Simulation summary

Formula & Symmetry & System & Functional & Result \\
\hline
orthorhombic Ni$_3$Pt$_2$Co$_3$Fe$_8$ & Amm2 & - & r²SCAN & density of states within about 0.4 eV of the Fermi level 0.738 states/eV per atom; spin polarisation near the Fermi level -63.12 %; largest spin moment on one atom 3.014 μB \\
ScGaAl2N4 & Pm & Pm order with 62% unlike pairs & GGA-PBEsol & volume 11.6 Å³/atom \\
tetragonal AlRb$_3$F$_6$ & I4/m & - & rev-vdW-DF2 & mean electron effective mass 0.48 m_e \\
monoclinic AgAuPt$_7$Pd$_2$ & Cm & - & MACE-MPA-0 (machine-learned potential) & volume 15.9 Å³/atom \\
monoclinic In$_3$PAs$_2$ & Pm & Pm site ordering, fraction of unlike pairs = 44% & GGA-PBEsol & formation energy -0.19 eV/atom \\
tetragonal MoW$_5$Nb$_4$ & P4/mmm & -2.4% axial strain in the [100] direction & WC & density of states within about 0.2 eV of the Fermi level 0.514 states/eV per atom \\
monoclinic NiPd$_2$IrSi$_4$ & Pm & - & r²SCAN & density of states within about 0.2 eV of the Fermi level 0.228 states/eV per atom \\
trigonal NiPt$_2$Ti$_3$Si$_3$ & P3m1 & -1% axial strain in the [11$\bar{2}$0] direction & HSE & theoretical band gap 1.30 eV \\
SrMgSi & Pnma & +1% uniaxial strain along [100] & GGA-PBEsol & theoretical band gap 0.00 eV \\
MgCuSTe & P4/mmm & at 1.5 GPa & AM05 & volume 19.3 Å³/atom \\
Ca3Zn2As4 & C2/m & - & r²SCAN & bulk modulus 57 GPa \\
rhombohedral SmOH & R$\bar{3}$m & - & GGA-PBEsol & volume 13.2 Å³/atom \\